DFT results

formula, case, theory, remark, result
bare Cu(111), "reaction HfCp2Me2 → Hf(C5H5)Me2* + C5H5* (HfCp2Me2 = bis(cyclopentadienyl)dimethylhafnium), 0.88 nm² cell, gas at 10 Pa", transition-state theory on rev-vdW-DF2//r2SCAN+rVV10, "this method missed its lab check on sticking probabilities; crowded by its periodic images; the product can fall back, so it assumes a further step that takes 1 s; with estimated vibrations", "base-10 logarithm of the per-site net rate in s⁻¹ at 150 °C, assuming no competing reactions -10.4; base-10 logarithm of the per-site net rate in s⁻¹ at 250 °C, assuming no competing reactions -10.5; base-10 logarithm of the per-site net rate in s⁻¹ at 350 °C, assuming no competing reactions -11.1; base-10 logarithm of the per-site net rate in s⁻¹ at 450 °C, assuming no competing reactions -11.5"
a-Al2O3 (7.2 F/nm²), "surface O atom (bonded to 3 Al; 2.4 Å below the adsorbate-free surface's top heavy atom) beside reacted AlMe3 (split into C2H6Al (on F) and CH3 (on Al)), coverage 0.90 per nm²", PBEsol ΔSCF on r2SCAN+rVV10 geometries, "its lab check passed, but had no case like this; one small patch, and a learned potential made the glass; the surface is metastable, as it has a lower form; other products may be lower", O 1s XPS peak position on a binding-energy scale zeroed at the adsorbate-free surface's vacuum level and calibrated with one measured line 537.80 eV; ΔBE(O 1s) vs. the substrate peak 0.06 eV